Simulation summary

[r²SCAN] Br2O2Sr2Zn (C2/m): hole effective mass mh* harmonically averaged over directions = 1.819 m₀